Calculated properties

r2SCAN gives Ru6V5As (Immm) a cell volume per atom of 13.4 Å^3/atom.
r2SCAN predicts that AlAu2Cu3 (Cmmm) has a Cu 3d PDOS per atom integrated over occupied states of 9.8, a centroid of the occupied Cu 3d PDOS (E_F = 0) of -3.09 eV, an Au 5d PDOS per atom integrated over occupied states of 9.7, a centroid of the occupied Au 5d PDOS (E_F = 0) of -5.00 eV, an Al 3p PDOS per atom integrated over occupied states of 2.7 and a centroid of the occupied Al 3p PDOS (E_F = 0) of -4.23 eV.
r2SCAN+U predicts that Mn5WP6O24 (P1) has a C44 of 38.3 GPa, a C55 of 37.2 GPa, a C66 of 44.8 GPa, a C14 of -6.6 GPa, a C15 of -7.1 GPa and a C16 of 0.6 GPa.
r2SCAN+rVV10 gives UCdK2S4 (P2/m) an E_f of -1.48 eV per atom.